Computed values

With r²SCAN, we obtain for monoclinic NaAgGeS₃ (space group Cc, monoclinic) a density of 3.48 g/cm³, an energy above competing phases of 28 meV/atom and a cohesive energy of 3.41 eV/atom. Calculations on trigonal Mg₂InSbTe₂ (space group P3m1, trigonal) with r2SCAN+rVV10 yield a density of 4.40 g/cm³, an energy above competing phases of 38 meV/atom and a cohesive energy of 3.06 eV/atom. With vdW-DF-cx, we obtain for 1T-NbTe₂ (space group P3̄m1, trigonal) a density of 7.51 g/cm³, an energy above competing phases of 44 meV/atom and a states at Fermi level of 0.71 per eV per atom. As measured, NbTe2 (hexagonal) has a density of 7.62 g/cm³. Calculations on rhombohedral actinium nitride AcN (space group R3m, rhombohedral) with optB86b-vdW yield a density of 9.53 g/cm³. With optB86b-vdW, we obtain for Pb2SiAs (space group P-3m1) a density of 7.90 g/cm³, an energy above competing phases of 69 meV/atom and a states at Fermi level of 0.55 per eV per atom. Calculations on monoclinic titanium niobium sulfide TiNbS₄ (space group C2/m, monoclinic) with rev-vdW-DF2 yield a density of 3.93 g/cm³, an energy above competing phases of 23 meV/atom and a states at Fermi level of 0.40 per eV per atom. Calculations on tetragonal calcium cobalt silicide CaCo₂Si₂ (space group I4/mmm, tetragonal) with GGA-PBEsol yield a density of 4.90 g/cm³, an energy above competing phases of -23 meV/atom and a states at Fermi level of 0.39 per eV per atom. Calculations on tetragonal vanadium tungsten silicide VW₂Si₆ (space group I4/mmm, tetragonal) with r²SCAN yield a density of 8.25 g/cm³, an energy above competing phases of 17 meV/atom, a cohesive energy of 5.75 eV/atom and a states at Fermi level of 0.23 per eV per atom. Calculations on cubic Li-Ta-Ir-In compound LiTaIrIn (space group F4̄3m, cubic) with r²SCAN yield a density of 13.01 g/cm³. Calculations on cubic magnesium lead oxide Mg₃PbO (space group Pm3̄m, cubic) with r2SCAN+rVV10 yield a density of 5.96 g/cm³, an energy above competing phases of 205 meV/atom, a cohesive energy of 3.38 eV/atom and a states at Fermi level of 0.07 per eV per atom. Calculations on trigonal Nb₂CH (space group P3m1, trigonal) with r²SCAN yield a density of 7.40 g/cm³, an energy above competing phases of -32 meV/atom, a cohesive energy of 6.27 eV/atom and a states at Fermi level of 0.28 per eV per atom. With r2SCAN+U, we obtain for monoclinic potassium manganese iron oxide K₂Mn₃Fe₂O₁₀ (space group C2/m, monoclinic) a density of 3.63 g/cm³ and an energy above competing phases of 0 meV/atom. With r²SCAN, we obtain for rhombohedral TbBO₃ (space group R3̄c, rhombohedral) a density of 6.00 g/cm³ and an energy above competing phases of 47 meV/atom. With r²SCAN, we obtain for rhombohedral yttrium iodide YI₂ (space group R3m, rhombohedral) a density of 5.01 g/cm³ and a cohesive energy of 3.69 eV/atom. Calculations on monoclinic Ag₆Sn₃Ge₃Si₄P₁₂ (space group Cm, monoclinic) with r2SCAN+rVV10 yield a density of 5.10 g/cm³, an energy above competing phases of -1 meV/atom and a cohesive energy of 3.83 eV/atom. With r2SCAN+U, we obtain for O3-NaFeO₂ a density of 4.33 g/cm³ and an energy above competing phases of -52 meV/atom. In the lab, NaFeO2 (phase not stated) shows a density of 4.05 g/cm³.